[hybrid DFT (HSE06)] Bi2PdY6 (space group P-62m), (10-10) face, 21.7 Å thick film (remark: doubtful: it includes the strain energy of another functional's geometry): surface energy γ = 0.78 J/m2
[hybrid DFT (HSE06)] Ag8AuPt2 (space group C2/m), (001) face, 6.1 Å thick film: vacuum work function = 4.37 eV
[DFT-PBEsol] Al6CuPt3 (space group P3m1): bulk modulus B = 150 GPa
[DFT-PBEsol] Sc6Al2O (space group Fm-3m), (111) surface, 5.1 Å film: surface energy γ = 1.47 J/m2
[OFR2] CuMoTi (space group P4/nmm) (remark: doubtful: it includes the strain energy of another functional's geometry): formation enthalpy = -0.17 eV per atom
[DFT (LDA)] AgPt2Ru3 (space group Cm): calculated band gap = 0.00 eV
[HISS] Zr2Sc3N4 (space group R-3m), (10-11) face, 8.3 Å thick film: calculated band gap = 0.00 eV
[DFT (r2SCAN)] beta-AlCo, B_Al, 12.5% B substitution: lattice parameter a = 2.783 Å, mean dopant–neighbour distance over the 8 closest atoms = 2.318 Å, relative change in volume per atom = -4.263 %
[rVV10] ZnCuPd3 (space group Cmcm): calculated band gap = 0.00 eV
[MACE-MPA-0 (machine-learned potential)] Sn3AuSb2 (space group I4/mmm), Ge_Sn (next to 4 Au and 2 Sb), 1 of 15 replaced: substitution energy E_sub = 0.64 eV
[LAK] Ni2PdPtSi4 (space group Pm): DOS near EF (about ±0.4 eV) = 0.297 states/eV per atom
[DFT (r2SCAN)] Zn6Ag5La3 (space group C2/m), neutral V_Zn (8-fold site), 28-atom supercell, elemental reference states: ΔEf = 1.14 eV